Simulation summary

r2SCAN shifted to the HSE06 gap gives K4Mo3O7(O2)4·2H2O (P-1) a refractive index at long wavelengths of 1.79, an electronic permittivity of 3.19, a refractive index at 589 nm of 1.82, a birefringence at long wavelengths of 0.044, a birefringence at 589 nm of 0.053 and a Abbe number of 29.
r2SCAN+rVV10 shifted to the HSE06 gap gives KCaCl3 (potassium calcium trichloride) (Cmcm) a refractive index at long wavelengths of 1.64, an electronic permittivity of 2.70, a refractive index at 589 nm of 1.66, a birefringence at long wavelengths of 0.008, a birefringence at 589 nm of 0.009 and a Abbe number of 50. Experimentally, KCaCl3 (chlorocalcite, Pnma) has a refractive index of 1.568 (at 589 nm, mean index, very low birefringence) and a size of the birefringence of 0.01 (at 589 nm).
r2SCAN+U shifted to the HSE06 gap gives Na2CoGa2O6 (C2/m) a refractive index at long wavelengths of 2.06, an electronic permittivity of 4.26, a refractive index at 589 nm of 2.18, a birefringence at long wavelengths of 0.275, a birefringence at 589 nm of 0.354 and a Abbe number of 11.
r2SCAN+U shifted to the HSE06 gap predicts that V5Ti3MgO16 (P1) has a refractive index at long wavelengths of 2.44, an electronic permittivity of 5.95, a refractive index at 589 nm of 2.30, a birefringence at long wavelengths of 0.259, a birefringence at 589 nm of 1.149 and an onset of direct absorption at 1 per μm of 1.49 eV.
r2SCAN shifted to the HSE06 gap + SOC gives UO2(SeO4) (P21/c) a refractive index at long wavelengths of 1.82, an electronic permittivity of 3.33, a refractive index at 589 nm of 1.86, a birefringence at long wavelengths of 0.054, a birefringence at 589 nm of 0.042 and a Abbe number of 29.
r2SCAN+rVV10 shifted to the HSE06 gap gives C12H15ClO3 (P21) a refractive index at long wavelengths of 1.67, an electronic permittivity of 2.78, a refractive index at 589 nm of 1.68, a birefringence at long wavelengths of 0.045, a birefringence at 589 nm of 0.047 and a Abbe number of 57.
r2SCAN+rVV10 shifted to the HSE06 gap predicts that Pb3K5As3 (Pnma) has a refractive index at long wavelengths of 3.12, an electronic permittivity of 9.76, a refractive index at 589 nm of 3.41, a birefringence at long wavelengths of 0.802, a birefringence at 589 nm of 1.084 and an onset of direct absorption at 1 per μm of 1.34 eV.
r2SCAN+rVV10 shifted to the HSE06 gap gives CsCaBiCl6 (P312) a refractive index at long wavelengths of 1.74, an electronic permittivity of 3.02, a refractive index at 589 nm of 1.78, a birefringence at long wavelengths of 0.012, a birefringence at 589 nm of 0.014 and a Abbe number of 25.